Calculated properties

crystal; symmetry; case; theory; remark; surface energy per unit area [J m-2]
hexagonal Zr₅Sn₃B(112̄0) slab; P6₃/mcm; Zr termination above 2 Sn; r²SCAN; -; 1.57
Sc2MgZr; P4/mmm; (101) surface, ending in half a plane of Zr over Sc; r²SCAN; -; 1.35
double perovskite strontium yttrium tantalate(101̄) slab; -; O termination above O and O; r²SCAN; -; 1.26
tetragonal U₃Si₂C₂(110) slab; I4/mmm; U₃Si₂C₂ termination above U₃Si₂C₂; r²SCAN; -; 1.35
monoclinic InF₂(100) slab; C2/c; a half layer of In termination above F; r²SCAN; -; 0.18
tetragonal Y₃Co₄B₄N₃(001) slab; I4/mmm; N termination above Y; r²SCAN; -; 1.20
G-phase Ti₆Ni₇Al₁₆(100) slab; -; a half layer of Ni termination above Ti; r²SCAN; -; 2.06
orthorhombic rhodium monogermanide(001) slab; Pnma; Ge termination above Rh; r²SCAN; -; 1.66
trigonal LaSc(PO₄)₂(101̄2) slab; P3̄m1; O termination above PO₃; r²SCAN; -; 0.66
monoclinic ScHf₂Zr₃N₆(101̄) slab; C2/m; ScHf₂Zr₃N₆ termination above ScHf₂Zr₃N₆; r²SCAN; -; 1.61
Ca2YW2O8(AsO4); I41/a; (103) surface, ending in Ca2YO2 over O; r²SCAN; -; 0.91
cubic Ba₂NiRhO₆(111) slab; Fm3̄m; a half layer of Ni termination above BaO₃; r2SCAN+U; -; 0.96
K2Mo2O7; P-1; (100) surface, ending in O over O; r²SCAN; -; 0.32
monoclinic CuNiF₄(010) slab; P2₁/c; 2 F termination above CuNi; r2SCAN+U; -; 0.85
layered monoclinic germanium(IV) selenide(011) slab; -; 2 Se termination above Se, Se, Ge and 2 Ge; r2SCAN+rVV10; -; 0.31
monoclinic Tl₂HfSe₃(100) slab; P2₁/m; Tl termination above Se; r2SCAN+rVV10; -; 0.28
Sc3RuRh2Ge3; Amm2; (010) surface, ending in Sc over Ge; r²SCAN; -; 2.10
tetragonal ScAu₄(101) slab; I4/m; Au termination above Au and Sc; r²SCAN; -; 1.47
wolframite-type MgMoO4; P2/c; (010) surface, ending in 2 O over Mg; r²SCAN; -; 0.59
monoclinic C₈H₁₂MnN₁₀O₂(010) slab; Cc; H termination above H, 2 H, C₂N (out of C₂ON₃), N, H, C, CN, H, ON₂ (out of C₂ON₃) and H; r2SCAN+rVV10; -; 0.38
rock-salt SnAs; Fm-3m; (110) surface, ending in SnAs over SnAs; r²SCAN; -; 0.51
tetragonal VRhZn(101) slab; P4/nmm; a half layer of Rh termination above VZn; r²SCAN; -; 2.37
Mg5CoO6; C2/m; (10-1) surface, ending in Mg5CoO6 over Mg5CoO6; r2SCAN+U; -; 1.07
Fe3Co4Si; I4/mmm; (001) surface, ending in half a plane of FeSi over 2 Co; r²SCAN; -; 2.89
orthorhombic lanthanum cobalt oxide(100) slab; Pnma; O termination above LaCoO; r²SCAN; -; 1.55
orthorhombic Ca₃SiO(001) slab; Pnma; 2 Ca termination above Ca; r²SCAN; The ionisation energy lies outside the usual range, so it may be wrong; 0.86
hexagonal yttrium dioxymonocyanamide(101̄0) slab; P6₃/mmc; a half layer of CN₂ termination above YO; r²SCAN; -; 0.86
La6As5Te; C2/m; (10-1) surface, ending in La over La4As5Te; r2SCAN+rVV10; -; 0.75
Th2AlH4; I4/mcm; (101) surface, ending in H over Th; r²SCAN; -; 1.15
YSe2; P21/c; (100) surface, ending in half a plane of Se over Y; r²SCAN; -; 0.55
orthorhombic TiNiGe(100) slab; Pnma; Ti termination above Ni; r²SCAN; -; 2.40
Ni2SbTe2; P63/mmc; (0001) surface, ending in Te over Ni; r2SCAN+rVV10; -; 0.25